Relaxed structures from a DFT study of W on Ga's site near the interface of amorphous HfO2 on amorphous InGa3Zn2O8

They can include metastable forms and reference structures, such as a clean host or a free molecule. Learned potentials proposed many of the starting structures, and made any amorphous part.

A periodic cell (Ga29Hf40In10O160WZn20, charge +3), relaxed in r2SCAN:
260
Lattice="11 0 0 0 11 0 0 0 25.96" pbc="T T T"
O 1.322 7.327 0.164
O 6.125 8.44 0.276
O 0.752 1.251 0.506
O 4.416 10.932 0.656
Zn 4.723 1.871 0.763
O 4.558 5.702 0.765
W 1.81 9.03 0.776
O 3.547 8.289 0.956
O 10.951 9.095 1.008
In 9.98 2.452 1.16
O 10.151 6.151 1.17
O 7.194 10.389 1.312
Zn 7.373 1.319 1.515
O 7.201 5.581 1.674
Ga 5.387 9.789 1.736
O 1.847 5.363 1.765
Zn 6.871 7.472 1.863
In 9.237 9.905 1.877
O 3.259 2.076 2.105
Zn 5.673 4.418 2.1
Ga 1.593 1.233 2.218
O 1.992 10.311 2.186
O 6.052 2.445 2.349
Ga 0.515 6.518 2.387
O 8.602 8.012 2.443
O 9.299 0.885 2.531
In 3.562 6.661 2.495
O 0.628 2.888 2.565
O 8.876 3.604 2.559
Ga 8.888 5.459 2.588
Zn 2.613 3.796 2.74
O 1.598 7.941 2.788
O 5.241 8.032 2.932
O 5.34 10.784 3.339
O 4.259 4.806 3.421
Zn 4.566 1.581 3.539
O 10.575 5.67 3.705
Ga 1.158 9.59 3.783
Zn 7.765 2.753 3.861
O 10.265 9.626 3.92
Ga 0.207 3.957 4.037
O 1.176 0.635 4.085
O 8.089 6.034 4.234
In 8.973 7.936 4.533
In 10.074 0.77 4.584
Ga 6.646 10.669 4.59
O 1.929 4.123 4.652
O 3.248 6.796 4.782
Ga 5.529 7.932 4.763
O 7.114 8.934 4.866
O 7.98 0.961 4.973
O 10.131 2.917 5.092
O 6.556 3.537 5.067
O 3.775 1.981 5.196
Ga 3.479 4.988 5.206
Ga 7.156 5.163 5.542
O 1.615 9.185 5.502
O 5.8 6.395 5.685
In 2.008 1.255 5.975
O 5.863 0.249 6.126
Ga 2.751 7.917 6.133
Zn 5.071 2.874 6.272
O 4.531 8.648 6.291
O 9.78 7.826 6.423
O 10.82 0.244 6.546
Zn 0.054 9.241 6.739
Ga 7.47 1.065 6.88
Ga 10.429 3.326 6.881
O 4.093 4.515 6.876
O 7.927 5.159 7.231
Ga 4.726 10.3 7.186
O 1.077 2.589 7.278
O 10.528 5.078 7.338
O 3.001 10.941 7.343
Zn 5.678 7.134 7.435
O 9.09 2.231 7.615
O 6.34 2.33 7.619
Ga 9.12 6.575 7.629
O 2 7.419 7.717
O 8.334 10.677 7.803
Ga 9.963 0.519 8.246
O 7.423 7.603 8.205
Zn 0.908 5.846 8.334
In 7.709 3.601 8.704
O 0.367 9.806 8.665
O 5.782 10.34 8.665
Ga 4.191 4.646 8.832
O 4.546 6.639 8.893
Ga 7.458 9.356 8.888
Ga 2.184 10.318 8.895
Zn 1.765 2.624 9.01
O 3.767 2.834 9.13
Zn 5.471 1.551 9.222
O 10.207 6.88 9.208
Ga 2.852 7.374 9.461
O 3.469 9.162 9.521
O 6.011 4.605 9.594
O 2.379 5.446 9.606
O 1.941 0.755 9.953
O 9.928 0.962 10.059
O 7.197 2.023 10.101
Ga 10.72 8.673 10.052
O 8.951 9.29 10.149
In 6.323 6.607 10.235
O 8.878 4.147 10.441
O 6.438 8.785 10.506
O 1.349 7.832 10.602
O 1.14 3.119 10.746
Ga 9.566 5.858 10.694
Ga 4.878 9.867 10.65
O 4.833 0.691 10.789
Ga 8.326 0.902 11.031
Zn 0.513 0.432 11.172
In 3.3 1.974 11.212
O 8.157 6.834 11.208
Ga 1.851 4.771 11.43
Zn 7.225 3.443 11.557
O 3.561 4.005 11.66
O 10.991 5.306 11.686
Ga 7.962 8.776 11.721
O 5.033 6.677 11.865
O 0.095 9.59 11.871
In 10.272 3.132 12.018
O 7.724 10.651 12.232
O 4.487 9.345 12.355
O 8.346 2.088 12.514
Ga 4.723 5.051 12.53
Ga 1.144 8.03 12.506
O 10.954 1.278 12.825
O 2.119 6.312 12.831
O 2.772 0.906 12.912
O 6.269 4.17 12.961
Zn 5.671 8.054 13.171
O 1.296 3.706 13.309
O 10.585 7.385 13.393
O 7.574 8.216 13.41
Zn 10.355 10.393 13.478
Zn 3.449 10.203 13.612
O 9.723 4.189 13.815
Hf 0.265 5.509 13.872
Hf 7.429 0.803 14.091
Hf 1.537 1.918 14.095
O 2.101 8.607 14.075
O 4.314 5.225 14.378
Zn 8.913 7.395 14.526
O 5.739 2.04 14.68
Hf 3.187 6.906 14.706
O 8.926 10.665 14.766
Hf 5.797 4.032 15.012
O 4.92 7.934 14.961
O 0.543 10.82 15.055
O 6.112 10.617 15.241
O 8.468 2.132 15.357
O 1.684 5.639 15.38
O 3.024 2.425 15.463
O 3.304 10.565 15.514
O 7.386 5.071 15.589
O 10.104 5.949 15.621
O 0.374 2.23 15.756
Hf 9.177 4.07 15.814
Hf 9.945 0.853 16.123
Hf 4.59 0.997 16.06
Hf 1.578 9.475 16.136
O 7.956 7.834 16.168
Hf 6.188 8.855 16.367
O 2.707 7.67 16.601
O 0.006 8.119 16.696
O 5.442 4.007 17.005
Hf 1.851 3.027 17.114
O 10.986 4.139 17.082
Hf 0.709 6.222 17.073
O 5.502 7.201 17.547
O 10.148 10.39 17.52
O 5.947 1.24 17.56
O 8.479 4.28 17.734
Hf 9.158 8.511 17.705
Hf 6.899 5.652 17.765
O 7.511 9.729 17.826
O 9.533 1.818 17.919
O 3.51 1.895 17.85
O 4.954 9.722 17.89
O 2.143 10.122 17.899
O 2.214 4.832 18.033
Hf 3.725 8.072 18.398
O 1.084 1.864 18.574
Hf 5.292 2.896 18.732
O 8.283 6.876 18.69
Hf 10.097 3.637 18.904
O 10.808 5.774 18.942
O 1.686 7.508 18.968
Hf 6.357 10.932 19.092
Hf 10.01 0.377 19.294
Hf 2.627 0.559 19.271
O 6.107 4.808 19.407
O 10.168 8.492 19.539
O 6.904 2.148 19.747
O 3.858 6.466 19.667
Hf 1.798 5.607 19.918
O 4.608 0.957 19.963
O 3.24 9.394 20.082
O 8.243 10.818 20.075
O 0.766 10.814 20.187
O 4.158 3.476 20.35
O 8.907 4.56 20.264
O 0.74 3.903 20.412
Hf 9.482 6.55 20.419
Hf 1.043 8.79 20.425
O 9.872 2.066 20.467
O 6.034 9.721 20.834
Hf 4.768 5.339 21.125
O 2.361 1.593 21.2
Hf 7.654 3.28 21.212
O 0.42 6.887 21.286
O 8.044 7.722 21.333
Hf 0.554 2.283 21.57
Hf 7.905 9.68 21.744
Hf 4.285 1.979 21.838
O 2.659 5.664 21.767
Hf 4.34 9.03 21.842
O 9.999 9.694 21.897
O 6.658 4.914 21.966
O 5.277 7.171 22.029
O 2.264 8.535 22.191
O 6.293 2.149 22.446
O 9.158 5.743 22.477
O 4.252 10.97 22.526
O 8.826 2.81 22.841
O 4.254 3.881 22.829
Hf 7.278 6.65 22.922
Hf 1.612 6.853 23.042
O 0.531 3.451 23.197
O 0.413 0.903 23.417
O 7.03 8.691 23.48
O 8.324 10.961 23.462
Hf 10.317 10.269 23.694
Hf 9.755 4.421 23.845
O 0.162 8.42 23.95
O 4.3 8.913 24.057
Hf 7.34 2.112 24.238
O 3.14 1.651 24.255
O 0.253 5.888 24.433
O 3.134 6.284 24.356
O 5.849 5.942 24.481
Hf 4.024 10.874 24.554
O 6.035 0.419 24.666
Hf 4.274 4.389 24.689
Hf 1.285 2.232 24.768
O 8.517 6.667 24.777
O 8.099 3.93 24.9
Hf 7.265 9.886 25.065
Hf 4.593 7.343 25.29
O 2.115 10.037 25.306
O 5.583 3.013 25.406
O 2.459 3.869 25.439
O 9.194 9.423 25.398
Hf 10.194 7.54 25.48
O 10.84 3.689 25.662
Zn 7.305 5.408 25.748
O 8.451 1.437 25.869
Ga 1.176 5.122 25.941

A periodic cell (Ga29Hf40In10O160WZn20, charge +2, net moment 1 μB), relaxed in r2SCAN:
260
Lattice="11 0 0 0 11 0 0 0 25.96" pbc="T T T"
O 6.35 8.271 0.016
Ga 0.9 4.887 0.13
O 0.801 1.328 0.473
O 4.561 0.017 0.607
O 4.471 5.787 0.619
O 0.684 7.926 0.646
Zn 4.725 1.975 0.821
O 3.626 8.385 0.898
W 1.909 9.377 0.915
O 10.239 5.886 0.994
In 9.816 2.396 1.155
O 7.399 10.088 1.385
Zn 7.238 1.009 1.69
O 1.835 5.48 1.683
O 7.11 5.736 1.789
Zn 6.954 7.814 1.814
In 9.421 9.854 1.899
O 0.461 10.221 1.903
O 3.213 2.124 2.124
Ga 4.618 9.843 2.056
Ga 1.533 1.273 2.211
Ga 0.521 6.729 2.232
O 6.041 2.404 2.329
In 3.599 6.667 2.376
O 8.884 7.816 2.369
O 0.571 2.963 2.49
O 8.862 3.72 2.533
Ga 8.896 5.603 2.511
O 2.791 10.278 2.471
O 9.2 0.923 2.623
Zn 2.593 3.873 2.672
Zn 6.031 4.343 2.714
O 1.718 8 2.888
O 5.184 8.11 2.933
O 5.471 10.922 3.315
O 4.254 4.848 3.408
Zn 4.572 1.659 3.542
O 10.61 5.829 3.582
Ga 1.202 9.641 3.747
Ga 0.155 4.081 3.926
O 1.186 0.665 4.047
Zn 8.098 2.771 4.011
O 10.232 9.609 4.123
O 8.183 6.014 4.29
In 10.1 0.733 4.604
O 1.883 4.206 4.583
In 9.035 7.894 4.554
Ga 6.718 10.648 4.589
O 6.563 3.644 4.835
O 3.349 6.859 4.815
Ga 5.484 7.91 4.755
O 7.126 8.887 4.76
O 10.089 3 5.029
O 8.022 0.969 5.051
O 3.785 2.028 5.204
Ga 3.433 5.033 5.178
O 1.657 9.289 5.518
Ga 7.197 5.194 5.56
O 5.853 6.417 5.706
In 2.031 1.254 5.964
O 5.903 0.216 6.121
Ga 2.753 7.975 6.122
Zn 5.112 2.942 6.21
O 4.558 8.669 6.324
O 9.794 7.843 6.476
O 10.885 0.311 6.569
Zn 0.057 9.28 6.696
Ga 10.451 3.358 6.836
O 4.101 4.545 6.836
Ga 7.472 1.04 6.912
O 1.12 2.665 7.217
O 7.944 5.149 7.245
Ga 4.75 10.319 7.202
O 10.534 5.103 7.329
Zn 5.679 7.179 7.436
O 3.039 10.991 7.364
O 9.135 2.259 7.617
O 6.369 2.377 7.554
Ga 9.129 6.586 7.648
O 2.009 7.451 7.708
O 8.377 10.681 7.818
O 7.432 7.609 8.214
Ga 9.995 0.548 8.258
Zn 0.916 5.88 8.313
In 7.737 3.605 8.708
O 0.37 9.825 8.659
O 5.824 10.386 8.67
Ga 4.195 4.67 8.796
O 4.549 6.655 8.888
Ga 7.478 9.363 8.895
Ga 2.19 10.337 8.887
Zn 1.759 2.655 8.975
O 3.767 2.863 9.102
Zn 5.45 1.615 9.194
O 10.215 6.885 9.227
Ga 2.86 7.399 9.448
O 3.488 9.19 9.51
O 6.014 4.613 9.567
O 2.381 5.467 9.586
O 1.919 0.784 9.927
Ga 10.73 8.686 10.045
O 9.924 0.98 10.071
O 7.189 2.028 10.072
In 6.315 6.61 10.235
O 8.958 9.296 10.159
O 8.875 4.153 10.455
O 6.436 8.79 10.495
O 1.367 7.855 10.594
Ga 4.895 9.903 10.647
O 1.148 3.139 10.724
Ga 9.562 5.867 10.704
O 4.809 0.727 10.753
Ga 8.311 0.911 11.024
Zn 0.518 0.44 11.175
In 3.272 1.998 11.2
O 8.147 6.837 11.204
Ga 1.85 4.798 11.41
Zn 7.218 3.451 11.559
O 3.554 4.026 11.647
O 10.993 5.311 11.68
Ga 7.956 8.783 11.717
O 5.032 6.693 11.868
O 0.098 9.6 11.863
In 10.274 3.133 12.018
O 7.688 10.66 12.214
O 4.521 9.39 12.357
O 8.332 2.092 12.502
Ga 4.71 5.067 12.533
Ga 1.145 8.036 12.5
O 10.948 1.285 12.823
O 2.114 6.316 12.818
O 2.753 0.909 12.89
O 6.239 4.158 12.957
Zn 5.671 8.071 13.181
O 1.283 3.702 13.308
O 10.582 7.393 13.377
O 7.578 8.222 13.402
Zn 10.353 10.397 13.472
Zn 3.451 10.216 13.613
O 9.706 4.197 13.799
Hf 0.253 5.514 13.864
Hf 7.405 0.802 14.089
Hf 1.539 1.919 14.104
O 2.106 8.619 14.056
O 4.292 5.236 14.375
Zn 8.908 7.411 14.535
O 5.717 2.033 14.68
Hf 3.176 6.922 14.71
O 8.914 10.673 14.745
Hf 5.757 4.025 15.022
O 4.906 7.95 14.959
O 0.529 10.819 15.044
O 8.45 2.138 15.341
O 6.106 10.62 15.255
O 1.659 5.66 15.368
O 3.014 2.438 15.47
O 3.293 10.581 15.509
O 7.343 5.075 15.576
O 10.07 5.961 15.6
O 0.369 2.218 15.755
Hf 9.138 4.085 15.801
Hf 9.927 0.857 16.113
Hf 4.582 1.003 16.084
Hf 1.561 9.48 16.141
O 7.931 7.868 16.157
Hf 6.16 8.866 16.403
O 2.688 7.683 16.596
O 10.983 8.127 16.683
O 5.405 3.966 17.002
Hf 1.823 3.023 17.128
O 10.952 4.141 17.055
Hf 0.678 6.228 17.068
O 5.464 7.197 17.54
O 10.116 10.397 17.509
O 5.928 1.225 17.586
O 8.439 4.278 17.712
Hf 9.127 8.512 17.713
Hf 6.854 5.647 17.775
O 9.502 1.832 17.901
O 3.481 1.896 17.864
O 4.931 9.721 17.919
O 7.483 9.723 17.866
O 2.124 10.14 17.883
O 2.181 4.842 18.017
Hf 3.684 8.085 18.415
O 1.04 1.856 18.572
O 8.243 6.863 18.668
Hf 5.263 2.877 18.763
Hf 10.056 3.647 18.89
O 10.759 5.772 18.908
O 1.646 7.524 18.964
Hf 6.355 10.943 19.161
Hf 10.004 0.405 19.276
Hf 2.624 0.549 19.295
O 6.054 4.803 19.391
O 10.129 8.466 19.522
O 3.827 6.487 19.681
O 6.89 2.126 19.768
Hf 1.765 5.628 19.912
O 4.593 0.961 19.974
O 3.208 9.425 20.079
O 8.275 10.816 20.108
O 8.852 4.543 20.248
O 0.741 10.817 20.174
O 4.148 3.472 20.385
O 0.703 3.914 20.371
Hf 9.453 6.521 20.416
O 9.823 2.084 20.481
Hf 0.972 8.791 20.459
O 6.067 9.726 20.89
O 2.333 1.616 21.17
Hf 7.629 3.252 21.246
Hf 4.732 5.341 21.154
O 0.393 6.843 21.253
O 8.017 7.683 21.301
Hf 0.529 2.307 21.548
O 2.631 5.626 21.742
Hf 4.318 9.046 21.84
Hf 7.976 9.623 21.772
Hf 4.222 2.026 21.919
O 6.637 4.901 21.942
O 10.121 9.558 21.875
O 5.263 7.186 22.044
O 2.237 8.498 22.169
O 6.241 2.157 22.476
O 9.149 5.717 22.462
O 4.236 10.987 22.489
O 8.727 2.821 22.93
O 4.216 3.951 22.862
Hf 7.249 6.631 22.93
Hf 1.598 6.806 23.048
O 0.459 3.448 23.176
O 0.443 0.864 23.343
O 7.186 8.663 23.51
O 8.524 10.813 23.491
Hf 10.451 10.176 23.676
Hf 9.641 4.408 23.9
O 0.19 8.261 23.918
O 4.279 8.97 24.005
O 3.161 1.676 24.113
Hf 7.208 2.164 24.334
O 3.103 6.372 24.328
O 5.816 5.898 24.425
O 0.296 5.817 24.516
Hf 4.095 10.907 24.524
O 6.116 0.325 24.579
Hf 1.287 2.197 24.699
Hf 4.163 4.471 24.748
O 8.47 6.455 24.751
O 8.039 3.893 25.068
Hf 7.413 9.896 25.166
O 5.487 3.01 25.341
Hf 4.66 7.409 25.251
O 2.113 10.154 25.295
Hf 10.123 7.381 25.375
O 2.35 3.851 25.461
O 9.445 9.374 25.547
O 10.696 3.503 25.59
O 8.265 1.296 25.929
Zn 7.107 5.37 25.864

A periodic cell (Ga29Hf40In10O160WZn20, charge +1), relaxed in r2SCAN:
260
Lattice="11 0 0 0 11 0 0 0 25.96" pbc="T T T"
Ga 0.908 4.881 0.128
O 0.805 1.353 0.481
O 0.841 7.889 0.492
O 4.588 10.991 0.615
O 4.551 5.69 0.711
Zn 4.728 1.952 0.816
O 3.534 8.268 0.856
W 1.914 9.287 0.94
O 10.283 5.907 0.961
In 9.782 2.431 1.138
O 7.396 10.05 1.347
Zn 7.215 0.993 1.683
O 1.845 5.522 1.664
O 7.166 5.852 1.679
Zn 6.998 7.903 1.796
O 0.503 10.187 1.764
In 9.424 9.884 1.923
O 3.241 2.167 2.115
Zn 5.731 4.567 2.114
Ga 1.526 1.414 2.208
Ga 4.677 9.954 2.152
O 6.069 2.572 2.278
Ga 0.472 6.684 2.259
O 8.975 7.824 2.332
O 0.561 3.061 2.449
O 8.822 3.73 2.508
In 3.554 6.727 2.495
O 2.823 10.173 2.471
O 9.186 0.934 2.556
Ga 8.841 5.595 2.555
Zn 2.611 3.933 2.682
O 1.604 8.018 2.857
O 5.174 8.211 2.914
O 5.596 0.121 3.256
O 4.266 4.882 3.408
Zn 4.645 1.872 3.584
O 10.56 5.813 3.602
Zn 7.726 2.817 3.789
Ga 1.183 9.682 3.767
O 1.175 0.679 3.949
Ga 0.17 4.09 3.97
O 10.236 9.671 4.057
O 8.098 6.061 4.269
In 9.072 7.906 4.541
In 10.069 0.842 4.585
O 1.911 4.23 4.567
Ga 6.755 10.706 4.598
O 7.17 8.935 4.698
O 3.251 6.863 4.79
Ga 5.552 7.968 4.751
O 8.007 1.055 5.015
O 6.516 3.567 5.044
O 10.159 3.008 5.053
O 3.764 2.034 5.225
Ga 3.458 5.053 5.208
Ga 7.142 5.183 5.547
O 1.654 9.324 5.519
O 5.789 6.427 5.675
In 2 1.256 5.971
O 5.92 0.228 6.129
Ga 2.754 8.004 6.124
Zn 5.053 2.934 6.309
O 4.562 8.691 6.302
O 10.876 0.342 6.55
O 9.8 7.877 6.472
Zn 0.048 9.326 6.708
Ga 10.458 3.386 6.85
Ga 7.492 1.119 6.887
O 4.068 4.572 6.888
O 1.123 2.692 7.247
O 7.899 5.203 7.249
Ga 4.752 10.342 7.197
O 10.517 5.142 7.322
O 3.039 0.004 7.379
Zn 5.666 7.182 7.424
O 9.124 2.296 7.626
O 6.341 2.366 7.625
Ga 9.116 6.611 7.636
O 2.016 7.481 7.719
O 8.364 10.736 7.828
O 7.413 7.649 8.216
Ga 9.992 0.591 8.263
Zn 0.922 5.906 8.286
In 7.718 3.64 8.706
O 0.368 9.861 8.671
O 5.796 10.396 8.695
Ga 4.189 4.68 8.837
O 4.554 6.672 8.904
Ga 7.47 9.405 8.891
Ga 2.194 10.355 8.898
Zn 1.761 2.654 8.996
O 3.771 2.864 9.142
Zn 5.477 1.569 9.224
O 10.21 6.914 9.225
Ga 2.861 7.416 9.458
O 6.01 4.624 9.633
O 2.375 5.486 9.6
O 3.476 9.203 9.553
O 1.945 0.789 9.97
Ga 10.723 8.7 10.032
O 9.935 1.019 10.096
O 7.205 2.048 10.097
In 6.331 6.643 10.22
O 8.956 9.33 10.164
O 8.881 4.168 10.469
O 6.441 8.814 10.517
O 1.355 7.868 10.606
O 1.139 3.151 10.747
Ga 9.569 5.884 10.691
Ga 4.891 9.909 10.662
O 4.858 0.733 10.825
Ga 8.315 0.918 11.031
Zn 0.519 0.452 11.187
In 3.308 2.009 11.2
O 8.16 6.857 11.219
Ga 1.848 4.816 11.4
Zn 7.21 3.462 11.552
O 3.549 4.042 11.666
O 10.995 5.335 11.69
Ga 7.964 8.793 11.718
O 5.057 6.704 11.876
O 0.096 9.618 11.878
In 10.267 3.135 11.988
O 7.708 10.669 12.236
O 4.501 9.382 12.372
O 8.33 2.098 12.524
Ga 4.733 5.075 12.514
Ga 1.142 8.059 12.5
O 2.114 6.343 12.826
O 2.791 0.945 12.918
O 10.97 1.306 12.857
O 6.245 4.152 12.975
Zn 5.675 8.082 13.179
O 1.308 3.743 13.325
O 10.589 7.416 13.404
O 7.576 8.245 13.412
Zn 10.338 10.404 13.471
Zn 3.444 10.232 13.615
O 9.723 4.188 13.798
Hf 0.252 5.526 13.856
Hf 7.42 0.811 14.079
Hf 1.567 1.97 14.087
O 2.108 8.628 14.072
O 4.285 5.237 14.363
Zn 8.92 7.445 14.521
O 5.736 2.027 14.68
Hf 3.175 6.918 14.693
O 8.9 10.664 14.76
Hf 5.728 4.016 15.014
O 4.908 7.943 14.964
O 0.486 10.744 15.062
O 8.486 2.135 15.345
O 6.099 10.613 15.257
O 1.661 5.662 15.361
O 3.062 2.475 15.473
O 3.277 10.595 15.517
O 7.319 5.066 15.582
O 10.07 5.957 15.606
O 0.448 2.138 15.783
Hf 9.121 4.095 15.779
Hf 9.941 0.833 16.111
Hf 4.593 0.993 16.071
Hf 1.567 9.455 16.13
O 7.936 7.852 16.151
Hf 6.164 8.854 16.385
O 2.697 7.66 16.598
O 10.99 8.106 16.697
O 5.406 3.951 17.009
O 10.955 4.105 17.028
Hf 1.844 2.994 17.13
Hf 0.68 6.205 17.055
O 5.474 7.18 17.542
O 10.1 10.374 17.518
O 5.937 1.205 17.581
O 8.443 4.255 17.704
Hf 9.132 8.487 17.706
Hf 6.854 5.625 17.763
O 9.518 1.805 17.905
O 3.49 1.858 17.862
O 4.932 9.702 17.912
O 7.483 9.694 17.865
O 2.127 10.101 17.893
O 2.182 4.818 18.013
Hf 3.692 8.063 18.404
O 1.056 1.833 18.594
O 8.252 6.835 18.658
Hf 5.273 2.852 18.753
Hf 10.065 3.62 18.868
O 10.771 5.74 18.901
O 1.655 7.498 18.968
Hf 6.359 10.913 19.145
Hf 10.011 0.38 19.277
Hf 2.631 0.514 19.286
O 6.059 4.778 19.389
O 10.139 8.432 19.518
O 3.832 6.452 19.666
O 6.899 2.103 19.755
Hf 1.774 5.602 19.904
O 4.603 0.93 19.974
O 3.222 9.394 20.082
O 8.275 10.797 20.096
O 8.859 4.514 20.226
O 0.749 10.79 20.18
O 4.147 3.439 20.369
O 0.713 3.889 20.369
Hf 9.465 6.491 20.4
O 9.826 2.061 20.477
Hf 0.98 8.762 20.454
O 6.068 9.698 20.877
Hf 4.742 5.304 21.127
O 2.349 1.575 21.172
Hf 7.646 3.222 21.227
O 0.406 6.813 21.254
O 8.022 7.658 21.277
Hf 0.545 2.272 21.526
O 2.646 5.598 21.739
Hf 4.326 9.013 21.837
Hf 7.977 9.6 21.754
Hf 4.24 1.978 21.9
O 6.641 4.867 21.932
O 10.119 9.536 21.854
O 5.272 7.151 22.02
O 2.252 8.468 22.167
O 9.15 5.683 22.428
O 6.253 2.119 22.452
O 4.234 10.944 22.495
O 4.222 3.903 22.841
O 8.741 2.785 22.908
Hf 7.243 6.615 22.889
Hf 1.619 6.776 23.044
O 0.477 3.415 23.153
O 0.457 0.835 23.344
O 7.177 8.65 23.474
O 8.525 10.794 23.466
Hf 10.449 10.153 23.655
Hf 9.673 4.373 23.851
O 0.199 8.243 23.885
O 4.272 8.915 24.022
O 3.177 1.643 24.129
Hf 7.212 2.147 24.317
O 5.813 5.868 24.413
O 3.12 6.317 24.352
O 0.303 5.798 24.482
Hf 4.104 10.868 24.532
O 6.111 0.297 24.552
Hf 1.297 2.177 24.698
Hf 4.171 4.425 24.713
O 8.492 6.487 24.683
O 8.061 3.891 25.022
Hf 7.422 9.883 25.142
O 5.502 2.982 25.322
Hf 4.67 7.364 25.277
Hf 10.128 7.366 25.347
O 2.354 3.838 25.445
O 2.146 10.168 25.371
O 9.462 9.349 25.514
O 10.698 3.5 25.562
Zn 7.198 5.412 25.788
O 8.236 1.272 25.894
O 6.348 8.257 25.924
